Within r2SCAN+U, LaFeO4 (lanthanum iron oxide) (space group I41/amd) is found to have a formation energy of -2.2 eV per atom.
Within DFT-r2SCAN, intermetallic Cs5Rb2Au5 (space group C2/m) is found to have a formation energy of -0.3 eV per atom.
BaCuH3 (barium copper hydride) (space group Cmc21) was studied in DFT-r2SCAN, where its formation energy equals -0.4 eV per atom.
Within DFT-r2SCAN, KNaAmF6 (potassium sodium americium fluoride) (space group P-1) is found to have a formation energy of -3.4 eV per atom.
Fr2Bi2O5 (francium bismuth oxide) (space group P1) was studied in DFT-r2SCAN, where its formation energy equals -1.3 eV per atom.
intermetallic Sc2Zr (space group Cmcm) was studied in DFT-r2SCAN, where its formation energy equals 0.0 eV per atom.
intermetallic MnPdAuZn (space group I-4m2) was studied in DFT-r2SCAN, where its formation energy equals -0.4 eV per atom.
intermetallic BaSr3Cu4 (space group P3m1) was studied in r2SCAN+rVV10, where its formation energy equals 0.0 eV per atom.
RbHg2F8 (rubidium mercury fluoride) (space group C2/m) was studied in r2SCAN+rVV10, where its formation energy equals -1.5 eV per atom.
Within DFT-r2SCAN, AgMgO2 (silver magnesium oxide) (space group Cmmm) is found to have a formation energy of -1.5 eV per atom.
Within DFT-r2SCAN, La2MnGe4 (lanthanum manganese germanide) (space group Amm2) is found to have a formation energy of -0.7 eV per atom.
EuAl2CmO6 (space group Imm2) was studied in DFT-r2SCAN, where its formation energy equals -3.4 eV per atom.